Simulation summary

[PBEsol on rescaled r2SCAN geometries] added nitrogen atom in amorphous Ru70Ta30, in one cell, at the highest saddle of the easiest endless path, with nearby atoms Ru 1.99, Ru 2.07, Ru 2.07, Ta 2.09, Ta 2.09, Ta 2.66 Å away, without zero-point energy (remark: not checked against measurements; for H in metallic glasses such barriers are mostly above the measured ones; a learned potential made the glass): per-atom permeation barrier relative to gaseous N2 = -0.04 eV, diffusion energy barrier = 1.64 eV
[RPBE on rescaled r2SCAN geometries] added fluorine atom in amorphous Ru70Ta30, mean over cells, without zero-point energy (remark: not checked against measurements; an unconverged hop may be higher; for H in metallic glasses such barriers are mostly above the measured ones; a learned potential made the glass): per-atom permeation barrier relative to gaseous F2 = 0.52 eV
[DFT (r2SCAN)] an extra F atom in amorphous Ir45Ta55, in one cell, at the highest saddle of the easiest endless path, with nearby atoms Ta 2.04, Ta 2.09, Ta 2.26 Å away, without zero-point energy (remark: not checked against measurements; for H in metallic glasses such barriers are mostly above the measured ones; a learned potential made the glass): per-atom permeation barrier relative to gaseous F2 = -0.35 eV, diffusion energy barrier = 2.71 eV
[RPBE on rescaled r2SCAN geometries] added oxygen atom in amorphous W2N, in one cell, at the highest saddle of the easiest endless path, with nearby atoms W 1.92, W 1.94, W 2.19, W 2.23 Å away, without zero-point energy (remark: not checked against measurements; a cell of the glass isn't fully settled; the settled glass's own saddles weren't calculated, which makes the barrier unsure; for H in metallic glasses such barriers are mostly above the measured ones; a learned potential made the glass): activation energy Q_p for permeation from gaseous triplet O2 on a per-atom basis = 0.30 eV